As on the B site in cubic BAs (F-43m) (spin magnetic moments of 1 and 0 μB in charge states +1 and 0, respectively) was studied in HSE06 (remark: such energies were too low in their lab check), where its vertical emission energy if radiative (electron capture at charge +1) equals 0.48 eV, its vertical photoionization energy (electron release from charge 0) equals 0.59 eV, its vertical emission energy if radiative (hole capture at charge 0) equals 1.23 eV and its vertical photoionization energy (hole release from charge +1) equals 1.35 eV. Within rev-vdW-DF2, the reaction AlI<sub>3</sub>* → AlI<sub>2</sub>* + I* on Al/Sc-terminated Al<sub>3</sub>Sc(111) precovered with 3.0 (Cp) per nm² (2.03 nm² of surface per periodic cell) (remark: this method missed its lab check on clean surfaces' barriers; may include a further rebuilding of the surface; it binds differently on the clean surface; the clean surface's cell may differ in width) is found to have an energy of the transition state less that on the clean surface, both relative to the gas of 1.73 eV. In at the Hf position neighboring an O vacancy in monoclinic HfO<sub>2</sub> (charge-state-specific ground-state geometry) was studied in HSE06 (remark: the supercell may bias an open shell's anisotropy; not checked against measurements), where its slope of the formation energy with tensile biaxial strain in the (001) plane (charge +2, Fermi level at the valence band top) equals -17 meV/% and its slope of the formation energy with tensile strain under uniaxial stress along [100] (charge +2, Fermi level at the valence band top) equals 3 meV/%. Within TASK, an As vacancy near the interface of Al2O3 on As-terminated In0.5Ga0.5As(001) (6.8 Å into the In0.5Ga0.5As from interface 1, the upper As-terminated (001) face of In0.5Ga0.5As against Al2O3, at a site bonded to 2 Ga + 2 In) (remark: one site in one model; shallow levels aren't counted) is found to have a stable charge with the Fermi level at the VBM of In0.5Ga0.5As of 1 e and a stable charge with the Fermi level at the CBM of In0.5Ga0.5As of -1 e. Within optB86b-vdW on r²SCAN geometries, Cu at the Al position in RhAl (Pm-3m) (remark: not checked against measurements) is found to have a solution energy (against bulk Cu and bulk Al) of 1.31 eV. The etch step (*N)2(*NH)Si(CH3) + HF(g) → (*N)2(*NH)SiF + CH4(g) (HF replacing CH3) on (0001) surface of β-Si<sub>3</sub>N<sub>4</sub> terminated by NH<sub>2</sub> (6.0 nm⁻²) and NH (6.0 nm⁻²) (computational cell spanning 1.50 nm² in the surface plane) was studied in RPBE//r²SCAN+rVV10 (remark: not checked against measurements), where its adsorption energy before reaction (negative if bound) equals -0.50 eV, its reaction energy (from the separated reactants to the separated products) equals -1.92 eV, its reaction energy (from the separated reactants to the adsorbed products, before desorption) equals -1.85 eV and its desorption energy of the gaseous product equals -0.08 eV. Within r²SCAN+rVV10, Co-doped wurtzite ZnO with Co on 16.7% of cation sites (unstressed, disorder represented by a single Zn<sub>40</sub>Co<sub>8</sub>O<sub>48</sub> quasirandom cell) (remark: not checked against measurements) is found to have a lattice constant a of 3.226 Å and a lattice constant c of 5.196 Å. Within DD-RSH-CAM, Br at the N position in ScAl<sub>7</sub>N<sub>8</sub> (Cm) (atomically ordered alloy, substitution at the 2a Wyckoff site, 4 neighbouring Al atoms, average site–Al distance 1.94 Å) (remark: a further charge may be stable) is found to have a highest stable charge of 2 e. Within PBEsol ΔSCF on r²SCAN+rVV10 geometries, a Br atom (in Br3Ti; bonded to Ti, and to Ni of the surface; one of 2 alike) of reacted TiBr4 (split into Br3Ti (on Ni and Si) and Br (on Si)) on pristine NiSi(010) in the Pnma setting with b as the smallest lattice parameter (θ = 0.89 nm⁻²) (remark: not checked against measurements; the thin slab distorts; the surface is metastable, as it has a lower form; other products may be lower) is found to have a core-level Br 3d5/2 binding-energy shift (relative to Br bonded to Ti in gaseous TiBr4, after adding the adsorbate-free surface's work function) of -2.30 eV. Within HSE06, an N vacancy near the interface of a Si<sub>3</sub>N<sub>4</sub> layer on the polar faces of GaN (6.0 Å into GaN from interface 2, N-polarity (000-1) face of GaN touching Si<sub>3</sub>N<sub>4</sub>, 4 bonds to Ga) (remark: one site in one model; this method missed its lab check) is found to have an isotropic Ga-69 hyperfine coupling of the atom with the most spin (charge state +2) of 103.6 MHz. A surface Ga atom (bonded to 3 N, and to O of the adsorbate; 1.9 Å below the adsorbate-free surface's top heavy atom) beside reacted O3 (split into H2NO (with NH2 from the slab, with no bond to the surface) and O2 (on Ga)) on GaN(10-10), with one NH2 on each top Ga and one H on each top N (coverage 1.01 per nm²) was studied in HSE06 ΔSCF on r²SCAN+rVV10 geometries (remark: its lab check passed, but had no case like this; its calibration, in a metal, may not carry over; other products may be lower), where its core-level Ga 2p3/2 binding energy (from the vacuum level of the adsorbate-free surface, calibrated to one measured line) equals 1121.30 eV. La at the Zr position neighboring Ta at the Hf position in HfZrO<sub>4</sub> (Pc) (polar orthorhombic phase, Hf and Zr in alternate (001) planes, charge +1, spin 1/2, about C1 symmetry, nucleus: O with 2 Zr at 2.03 to 2.18 Å and 1 Hf at 2.13 Å, 4.56 Å from the atom with the most spin) was studied in PBEsol on HSE06 geometries (remark: a lower, rearranged state exists), where its isotropic ¹⁷O hyperfine coupling a equals -1.84 MHz, its axial ¹⁷O hyperfine coupling b (A∥ = a + 2b) equals -5.35 MHz, its quadrupole coupling eQVzz/h of ¹⁷O equals 0.98 MHz and its net spin on the atom (in its Voronoi cell) equals 0.034 electrons. Within r2SCAN, an O atom (bonded to 4 Zn; 2.77 Å from the defect) at interstitial H (charge -1; as H on metal; nearest metals Zn at 1.6 Å, Zn at 1.7 Å, Zn at 2.4 Å, Zn at 2.5 Å and In at 3.1 Å) in amorphous In-Zn oxide (In:Zn = 1:5) (remark: such values missed their lab check; a learned potential made the glass; usually not the lowest form at this charge) is found to have a quadrupole coupling C_Q of ¹⁷O of 2.57 MHz and a field-gradient asymmetry η of 0.38. Within RPBE//rev-vdW-DF2, the surface reaction SiH<sub>2</sub>Cl<sub>2</sub>* → SiH<sub>2</sub>Cl* + Cl* over PtSi(011), Si-terminated, axes b < a < c, with a preadsorbed Pt density of 17.7 per nm² (1.58 nm² of surface per periodic cell) (remark: an adsorbed state may be short-lived; the path may rise further; only an estimate, as no saddle converged; further bonds break past the saddle) is found to have a reverse activation barrier from the separately adsorbed products of 0.85 eV. GaAlAs<sub>2</sub> (space group P-4m2) in which Se replaces 3.12% of the As atoms (6.8×10²⁰ cm⁻³) (ordered alloy, periodic dopants in charge state q = 0, undoped lattice parameters from r2SCAN, w/o SOC) was studied in r2SCAN (remark: not checked against measurements; the sampled k-points may miss some valleys), where its Fermi level above the conduction band edge equals 0.451 eV. The ligand transfer O* + BBr3 → O-BBr2* + Br*, which hands Br to a top Mg atom (originally bonded to 5 O) on (100)-oriented MgO with a clean surface (simulation cell with a 1.41 nm² cross-section parallel to the surface) was studied in r²SCAN+rVV10 (remark: the ligand ends on another atom), where its zero-point correction to the reaction energy (from the separated reactants to the product) equals 0.05 eV. Within r²SCAN + one-dimensional multiphonon theory with HSE06 coupling, Ag on Ga's site in zinc-blende GaAs (F-43m) (net spin 1 μB at charge -1 and 0 μB at charge -2) (remark: from an extrapolated curve; other routes probably dominate; such values missed their lab check badly, and real capture can be far faster) is found to have a direct multiphonon capture cross-section at 300 K (hole capture at charge -2) of 1.6e-20 cm². Within DD-PBE0 on HSE06 geometries, Sn at the Hf position in HfSiO<sub>4</sub> (I4<sub>1</sub>/amd) (charge -1, spin 1/2, about D2d symmetry, nucleus: Si with 4 O at 1.61 to 1.63 Å, 3.65 Å from the atom with the most spin, mean of 4 alike) (remark: this charge is never the stable one) is found to have a net spin on the atom (in its Voronoi cell) of 0.005 electrons. Within r²SCAN + T-matrix and Boltzmann transport, N at the Se position in ZnSe (charge state -1, free-carrier scattering neglected, defect concentration 1 × 10²⁰ cm⁻³) (remark: this method missed its lab check on dopants that give free carriers; the defect's scattering is probably a little low) is found to have a lattice thermal conductivity at 300 K (with only the defect's force-constant change) of 15.0 W/(m K). Within HSE06, Hf at the Si position neighboring S at the O position in alpha-quartz SiO<sub>2</sub> (charge -1, spin 1/2, about C1 symmetry, nucleus: O with 2 Si at 1.60 to 1.64 Å, 3.46 Å from the atom with the most spin) (remark: this charge is never the stable one) is found to have a principal ¹⁷O hyperfine value (smallest in size) of -88.8 MHz, a principal ¹⁷O hyperfine value (middle in size) of -89.0 MHz, a principal ¹⁷O hyperfine value (largest in size) of -101 MHz and a core-polarization part of the isotropic ¹⁷O hyperfine coupling of 1.18 MHz. An H atom (neighbours Ga at 1.59 Å (which has 3 O), Ga at 2.09 Å (3 O); nearest O at 2.56 and 2.56 Å) at an O vacancy holding one H (charge 0; as H on metal; the missing O was bonded to 2 Ga and 2 Zn; nearest metals Ga at 1.8 Å, Ga at 2.1 Å, Zn at 2.5 Å, Zn at 2.9 Å and Zn at 2.9 Å) in amorphous indium gallium zinc oxide with an atomic ratio of In:Ga:Zn = 1:3:6 was studied in r2SCAN (remark: not checked against measurements; a learned potential made the glass; this form is never the stable one in HSE06), where its isotropic ¹H hyperfine coupling equals 26.6 MHz, its principal ¹H hyperfine value (smallest in size) equals 21.5 MHz, its principal ¹H hyperfine value (middle in size) equals 22.3 MHz and its principal ¹H hyperfine value (largest in size) equals 36.0 MHz. Ge at the La position neighboring a La vacancy in hexagonal La<sub>2</sub>O<sub>3</sub> (charge -2, atom: Ge with 4 O at 1.76 to 1.80 Å, part of the defect) was studied in r2SCAN, where its Bader charge of Ge (ground state) equals 2.36 e. a single Zn adatom at an A step (with a square microfacet) of Ru(0001) was studied in transition-state theory on r²SCAN+rVV10 with PBEsol's prefactor (remark: this method missed its lab check on barriers; the slab's magnetism may be an artefact), where its rate per path of hopping along the step's foot (25 °C) equals 26000 s⁻¹, its rate per path of hopping along the step's foot (100 °C) equals 1.2e+06 s⁻¹, its rate per path of hopping along the step's foot (250 °C) equals 9e+07 s⁻¹ and its rate per path of hopping along the step's foot (400 °C) equals 1e+09 s⁻¹. The reaction B-C + CH3OH → B-OCH3 + H-C of one molecule with one B-C bond in SiBCN (amorphous, 8 at% H, model formula Si<sub>28</sub>B<sub>24</sub>N<sub>54</sub>C<sub>8</sub>H<sub>10</sub>) (via the lowest-energy TS located among the bonds studied) was studied in r²SCAN on r²SCAN+rVV10 geometries (remark: barely checked against measurements; the glass is a bond-switching model; this glass's gap and easiest reactions may be those of defects; probably about 0.2 eV too low, to judge by coupled cluster on molecules; the molecule may have easier ways to react), where its activation barrier (from the molecule's lowest state beside the bond) equals 1.54 eV.